Simulation summary

Ta2WMo6 in C2/m, No. 12; r²SCAN+SOC (remark: doubtful: it includes the strain energy of another functional's geometry); heat of formation -0.1 eV/atom
Pt in R-3m, No. 166; PBEsol; ρ_calc 21.46 g cm⁻³; average nearest-neighbour interatomic distance 2.746 Å; a-axis lattice constant 2.746 Å; lattice constant c 20.79 Å; Pt-site bond length averaged over the 12 nearest neighbours 2.774 Å [measured: Pt (cubic, Fm-3m): density 21450 kg/m³ (293 K)]
dolomite CaMgC2O6, +1.6% [11-20] uniaxial strain; r²SCAN (remark: doubtful: two programs disagree under PBEsol); m_e* 1.65 m_e
InSbSe2 in C2/m, No. 12; SOGGA; cell volume per atom 29 Å³ per atom